DFT (LDA) gives In<sub>2</sub>S<sub>2</sub>Se(001) in C2/c, no. 15 (14.9 Å thick layer) an ionization potential of 6.41 eV.